r2SCAN gives Mo-doped ZnO (P63mc, 1.39% of Zn sites substituted, 5.9×10²⁰ cm⁻³) (periodic array of neutral dopants, at the undoped r2SCAN lattice, site symmetry 3m, no spin-orbit coupling) (remark: not checked against measurements) a mean energy of the lowest minority-spin Mo d level in the conduction band above the valence band edge of 3.14 eV, a bottom of the lowest-lying minority-spin molybdenum d band in the conduction band above the valence-band edge of 3.06 eV, an E$_{top}$ − E$_{VBM}$ of the lowest minority-spin Mo d resonance in the conduction band of 3.26 eV, a filling of the lowest minority-spin Mo d level in the conduction band of 0.0 % and a PDOS weight on Mo of the lowest minority-spin Mo-d conduction-band level of 67 %.